Calculated properties

Zn and Nb co-doped wurtzite GaN (8.33% and 4.17% of cation sites, respectively), zero stress, single Ga42Zn4Nb2N48 SQS, lowest-energy unconstrained switching path found, 48 f.u. reversed by DFT-LDA (remark: not checked against measurements) -> switching barrier Eb 114.0 meV per formula unit
polar orthorhombic (Pca21) HfO2 with Nd on 6.25% of the cation sites and compensating vacancies on 1.56% of the O sites, stress-free, one quasi-random Hf30Nd2O63 cell, lowest unconstrained path found for polarization reversal in 32 formula units by GGA-PBEsol (remark: not checked against measurements) -> switching barrier Eb 47.7 meV per formula unit